First-principles data

tetragonal Mg2CdPI2Cl (P4/mmm) (+1% strain applied along the [001] axis) was studied in PBE, where its mean transverse strain ε_trans equals -0.187 %.
Within PBEsol, In2Te5 (I4/m) (+2.25% uniaxial strain along [001]) is found to have a mean transverse strain ε_trans of -0.363 %.